First-principles data

| Formula | Space group | Theory | Result |
|---|---|---|---|
| monoclinic MgTeO<sub>4</sub> | P2/c, #13 | r2SCANh | calculated minimum direct energy gap 3.68 eV; ρ<sub>calc</sub> 5.49 g cm⁻³; ΔE vs. competing phases -52 meV per atom |
| Ba2C | C2/m | r2SCAN | calculated band gap 0.00 eV |